Calculated properties

SiP2O7 in P63/m
functional: DFT-PBEsol
computed band gap: 6.00 eV

AlGa₃Sb₄ in R3m, +2% uniaxial deformation along [0001]
functional: r2SCAN+D3(BJ)
strain energy E_s: 3.501 meV per atom
uniaxial stress (+ tensile, − compressive): 2.067 GPa

AgCl₆Li₅ in C2/m
functional: PET-OMAD-S+D3(BJ) (machine-learned potential)
volume per atom: 16.2 Å^3/atom

Eu2Au2In in P4/mbm
functional: PBE+U
volume per atom: 27.7 Å^3/atom

HfSi₄Ti₂V in Pmm2
functional: DFT (r2SCAN)
volume per atom: 15.2 Å^3/atom

GaInO₃ in R-3
functional: HSE06@PBE
computed band gap: 3.28 eV
experimental value: GaInO3 (β-Ga2O3 type, C2/m): band gap 3.3 eV (approximate)

BaBi₂Mg₂ in P-3m1
functional: PET-OMat-S (machine-learned potential)
lowest zone-center optical phonon frequency (negative if imaginary): 47.32 cm-1

Be₅Cd₃Hg₃S₁₂Zn in P31m, -4.5% biaxial (0001) strain at constant perpendicular cell length
functional: DFT-PBE
electron effective mass m*: 0.17 m_e

AgAlTe2 in P-3m1
functional: rSCAN
remark: doubtful: it includes the strain energy of another functional's geometry
formation energy from the elements: -0.25 eV atom⁻¹

C₂RuTa in P4/mmm
functional: DFT-PBE
elastic modulus C12: 341.2 GPa
elastic modulus C13: 147.2 GPa
elastic modulus C33: 598.7 GPa
elastic modulus C44: 76.32 GPa
largest local spin magnetic moment μ_spin: 0.397 Bohr magnetons
ν_H: 0.335

Bi₂FeLaO₆ in R3, pressure: 10 GPa
functional: DFT (r2SCAN)
ΔV/V: -9.249 %

ScGe2TaO6 in Amm2
functional: DFT-PBE
computed band gap: 2.93 eV

In2AlGaO6 in R3, at 12 GPa
functional: GLLB-SC
computed direct band gap: 4.700 eV

AsCrILi in P3m1
functional: MACE-MPA-0 (machine-learned potential)
Hill shear modulus: 15.36 GPa
VRH Young's modulus: 40.14 GPa
elastic modulus C11: 61.69 GPa
elastic modulus C12: 24.83 GPa
elastic modulus C13: 20.11 GPa
elastic modulus C33: 58.97 GPa

N₂OSiZr in Cc
functional: DFT-PBE
computed direct band gap: 3.405 eV

CaO₆PbSn₂ in P4/mmm
functional: DFT-PBE
computed band gap: 1.20 eV

CaSnCl4 in P4/nmm
functional: GLLB-SC
electron effective mass m*: 0.70 m_e

S₇SeSn₂Ti₂, ultrathin sheet, uniaxially strained by +3.2% along a shortest lattice vector
functional: PET-MAD-S 1.6 (machine-learned potential)
strain energy E_s: 7.620 meV per atom
uniaxial membrane stress (negative in compression): 2.007 N/m

Nb₄W₃ in R-3m, at the lattice parameters of W₃Mo₄
functional: DFT-PBEsol
⟨d_NN⟩: 2.666 Å
⟨d_NN⟩ (Nb site, 12-fold coordination): 2.843 Å

Mg₃Se₄Zn in Cmmm
functional: DFT (r2SCAN)
volume per atom: 20.1 Å^3/atom

Al₄CdO₈Zn in F-43m
functional: DFT-PBEsol
Hill shear modulus: 81.90 GPa
VRH Young's modulus: 215.4 GPa
elastic modulus C11: 262.1 GPa
elastic modulus C12: 160.2 GPa
elastic modulus C44: 112.7 GPa

InGaS2 in P-6m2
functional: r2SCAN+D4
harmonic mean of the directional hole effective masses: 0.413 m_e

Hf₄N₅Sc in I4/m, -1% uniaxial deformation along [110]
functional: DFT-PBEsol
density of states N(E) averaged over approximately E_F ± 0.2 eV: 0.254 states/eV per atom
strain energy E_s: 1.646 meV per atom
uniaxial stress (+ tensile, − compressive): -4.723 GPa

potassium cobalt fluoride in P4/mmm, pressure: 1.5 GPa
functional: rSCAN
net spin moment: 0.00 Bohr magnetons per atom